Computed values

Compound	Case	Theory	Remark	Result
the reaction CH3C(CH2)CH3* → CH3C(CH)CH3* + H* on Mo/Si-terminated tetragonal MoSi2(110)	-	RPBE//rev-vdW-DF2	the reactant is unbound in this method, so this means little	E_a from the adsorbed reactant 0.61 eV
the reaction H2* → 2 H* on Ru(10-15) precovered with 1.8 dmpd per nm²	1.69 nm² cell, dmpd: 2,4-dimethylpentadienyl	RPBE//rev-vdW-DF2	an adsorbed state may be short-lived; it may split as it lands	E_a from the adsorbed reactant 0.00 eV
the reaction cyclo[CH2CH2CH2CH2CH2CH2CHCH]* → cyclo[CH2CH2CH2CHCH2CH2CHCH]* + H* on Rh(100)	-	optB88-vdW//rev-vdW-DF2	the same calculation in rev-vdW-DF2 missed its lab check	E_a from the adsorbed reactant 0.77 eV; E_a,app (from the gas-phase reactant) -1.06 eV
*Si2H6 → *SiH3SiH2 + *H on Mo(321) predosed with iodine to 6.3 atoms nm⁻²	1.11 nm² of surface per periodic cell	RPBE//rev-vdW-DF2	the layer rearranges into a higher form than its reference, and a lower one may exist; an adsorbate has partly split; an adsorbed state may be short-lived; it may split as it lands; the saddle is mainly another motion than the bond's breaking	E_a from the adsorbed reactant 0.18 eV
formation of NiCl* and Cl* from NiCl2* on the Ni/Si-terminated NiSi(111) slab with CH3 preadsorbed at a surface density of 5.2 nm⁻²	1.16 nm² of surface per periodic cell	rev-vdW-DF2	this method missed its lab check on clean surfaces' barriers; the layer rearranges into a higher form than its reference, and a lower one may exist; it may split as it lands; the barrier may be too high, as the path starts above the reactants' lowest state	E_a from the adsorbed reactant 0.65 eV
the reaction CF3C(O)2CC(CF3)O* → CC(CF3)O* + CF3C(O)O* on Ir(100)	-	rev-vdW-DF2	this method missed its lab check	E_a from the adsorbed reactant 0.45 eV
the reaction HfCl* → Hf* + Cl* on Hf/N-terminated HfN(100)	-	RPBE//rev-vdW-DF2	-	E_a from the adsorbed reactant 0.80 eV
reaction Si2Cl6* → 2 SiCl3* on Co/Si-terminated CoSi(100) precovered with 2.6 CH2CHCH2 per nm²	1.17 nm² of surface per periodic cell	RPBE//rev-vdW-DF2	it may split as it lands; the reactant is unbound in this method, so this means little	E_a from the adsorbed reactant 1.72 eV
the reaction CH3C(CH2)CH3* → CH3C(CH2)CH2* + H* on Al/Ru-terminated RuAl(110)	-	rev-vdW-DF2	this method missed its lab check	E_a from the adsorbed reactant 0.35 eV; E_a,app (from the gas-phase reactant) -0.93 eV
CH3CH2CH* dissociating to CH3CH2C* + H* on Al/Cu-terminated θ-CuAl2(101)	-	optB88-vdW//rev-vdW-DF2	the same calculation in rev-vdW-DF2 missed its lab check	E_a from the adsorbed reactant 1.20 eV